{"formula": "CaRu2C2", "sg": "Fddd", "xc": "r2SCAN", "modulus of elasticity in shear [GPa]": 65.9, "elastic modulus (E) [GPa]": 179, "Poisson's ratio": 0.35, "calculated density [g cm⁻³]": 6.58, "incompressibility K [GPa]": 204, "A^U": 0.82}
{"formula": "TiW8", "sg": "I4/mmm", "xc": "r2SCAN", "modulus of elasticity in shear [GPa]": 145, "elastic modulus (E) [GPa]": 373, "Poisson's ratio": 0.29, "calculated density [g cm⁻³]": 17.7, "incompressibility K [GPa]": 293, "A^U": 0.04}
{"formula": "Zr3Zn2O", "sg": "P4132", "xc": "r2SCAN", "modulus of elasticity in shear [GPa]": 73.0, "elastic modulus (E) [GPa]": 185, "Poisson's ratio": 0.27, "calculated density [g cm⁻³]": 7.20, "incompressibility K [GPa]": 134, "A^U": 0.00}
{"formula": "SrCu5P2", "sg": "Immm", "xc": "r2SCAN", "modulus of elasticity in shear [GPa]": 49.3, "elastic modulus (E) [GPa]": 128, "Poisson's ratio": 0.30, "calculated density [g cm⁻³]": 6.48, "incompressibility K [GPa]": 105, "A^U": 1.0}